DFT results

SnNi<sub>2</sub>Zr<sub>2</sub> [P4/mbm] | DFT-r2SCAN | reflectivity (450 nm) 53 % | reflectivity (550 nm) 54 % | reflectivity (633 nm) 53 % | reflectivity (650 nm) 53 %
Ru<sub>3</sub>S<sub>8</sub> [R-3] | DFT-r2SCAN | reflectivity (450 nm) 41 % | reflectivity (550 nm) 36 % | reflectivity (633 nm) 35 % | reflectivity (650 nm) 34 %